compound & symmetry & functional & real dielectric function ε$_1$(633 nm) & imaginary part of the relative permittivity at 633 nm \\
\hline
LaZrZn4 & P6/mmm & r2SCAN & 1.3 & 17 \\